| crystal | space group | functional | result |
|---|---|---|---|
| Ca8Ni2Ag | P-1 | r2SCAN meta-GGA | principal component of the electric field gradient at the nickel site -1.47 ×10²¹ V/m²; electric field gradient asymmetry η at the nickel nucleus 0.86; absolute value of the nuclear quadrupole coupling constant of nickel 5.74 MHz; highest zero-field quadrupole resonance frequency of the Ni nuclei 3.21 MHz; principal component of the electric field gradient at the silver site -8.73 ×10²¹ V/m²; electric field gradient asymmetry η at the silver nucleus 0.29 |
| BaCoRuAs₂ | I-4m2 | r2SCAN meta-GGA | principal component of the electric field gradient at the arsenic site 3.06 ×10²¹ V/m²; electric field gradient asymmetry η at the arsenic nucleus 0.76; absolute value of the nuclear quadrupole coupling constant of arsenic 23.0 MHz; highest zero-field quadrupole resonance frequency of the As nuclei 12.6 MHz |